{"compound": "clean cobalt (0001) surface", "system": "reaction Ru(EtCp)2 → Ru(EtCp)* + EtCp* (Ru(EtCp)2 = bis(ethylcyclopentadienyl)ruthenium) at a full inhibitor layer of bis(dimethylamino)dimethylsilane (bound by SiMe2(NMe2)2 → SiC6H17N2* + ½ H2; 0.7 per nm²), simulation cell cross-section 1.47 nm²", "method": "rev-vdW-DF2//r2SCAN+rVV10", "remark": "not checked against measurements; the inhibitors move aside, over an unknown barrier", "energy of the adsorbed products relative to the separated reactants [eV]": -1.99}
{"compound": "low-density amorphous InGaZnO4 (5.24 g/cm³)", "system": "Ga atom (bonded to 4 O; 3.75 Å from the defect) at interstitial H (charge -1; as H on metal; nearest metals In at 1.9 Å, In at 2.1 Å, Ga at 3.1 Å, Ga at 3.1 Å and Zn at 3.4 Å)", "method": "r2SCAN meta-GGA", "remark": "not checked against measurements; a learned potential made the glass; usually not the lowest form at this charge; without the cell's charged background, about 0.2 eV higher per unit of positive charge; with the core hole its sign may differ", "initial-state Ga 1s core-level shift (CLS) from the mean Ga binding energy in the defect-free film [eV]": 0.23, "initial-state Ga 1s core-level binding energy shift relative to the same atom in the defect-free structure [eV]": 0.06}